crystal	symmetry	system	theory	remark	result
clean tungsten (110) surface	-	reaction Hf(NMe2)4 → C8H23HfN4* + H* (by C-H scission; Hf(NMe2)4 = tetrakis(dimethylamido)hafnium) at a full inhibitor layer of chlorotrimethylsilane (bound by SiMe3Cl → SiC3H9* + Cl*; 2.0 per nm²), less one molecule per cell,, 1.48 nm² cell	rev-vdW-DF2//r²SCAN+rVV10	not checked against measurements; the inhibitors move aside, over an unknown barrier	ΔE, separated reactants → adsorbed products -2.28 eV
first transition state in the aqueous cleavage of the Si-Si bond of SiH2(OH)-SiH2BH3⁻ (a cluster model of boron-doped silicon) by F⁻	-	3 further explicit waters, etchant at 1 mol/L, associative path; at this point: Si-F forms	ωB97M-V/SMD//B3LYP-D4	continuum solvation is poor at so high a charge	Wiberg bond index of the Si–Si bond to the leaving group 0.96; intrinsic atomic orbital (IAO) charge on the Si center 0.84 e; IAO atomic charge on the departing Si atom 0.30 e; bond order (Wiberg) of the nascent Si–F bond 0.15
amorphous In2O3	-	In atom (bonded to 4 O; to 5 O without the defect; 2.36 Å from the defect) at an O vacancy holding one H (charge +1; as H on metal; the missing O was bonded to 4 In; nearest metals In at 2.2 Å, In at 2.2 Å, In at 2.4 Å, In at 2.6 Å and In at 3.6 Å)	HSE06 on r²SCAN geometries	such values missed their lab check, which had only other elements; a learned potential made the glass; includes a lasting rearrangement of the glass; the sign means little, as η is near 1	indium-115 quadrupolar coupling C_Q 245 MHz
wurtzite aluminum nitride	-	Be$_{Al}$ defect	HSE06	a further charge may be stable; not checked against measurements	maximum stable charge state, q$_{max}$ 0.00 e; lowest stable charge state q -1 e
amorphous Ga-Zn-O with Ga:Zn = 1:2	-	Ga atom (bonded to 4 O at 1.80 to 1.88 Å), defect-free, quenched sample 2	LAK on r²SCAN geometries	such values missed their lab check; a learned potential made the glass	C_Q(⁷¹Ga) -15.0 MHz
adsorbed RuCl$_2$ + adsorbed H → adsorbed RuCl + adsorbed HCl on Al-terminated RuAl(100)	-	-	RPBE//rev-vdW-DF2	only an estimate, as no saddle converged	energy barrier measured from the isolated adsorbed reactants 1.42 eV
GaAs	P63mc	slip by 1/3[2-1-10] on (0001), in the shuffle set	HSE06 on r²SCAN geometries	not checked against measurements; the cell has little or no gap	unstable stacking fault energy γ$_{usf}$ with relaxation only normal to the slip plane 1363 mJ/m²
cubic boron nitride	-	Ti$_{B}$ defect, charge +1, no free-carrier scattering, 1e20 defects/cm³	HSE06 (partly with r²SCAN force constants) + T-matrix and Boltzmann transport	the same calculation in r2SCAN missed its lab check on dopants that give free carriers; the defect's scattering is probably a little low; from a small supercell, whose images affect the defect strongly	k$_L$ (T = 200 K) 513 W/mK; k$_L$ (T = 400 K) 309 W/mK; k$_L$ (T = 600 K) 267 W/mK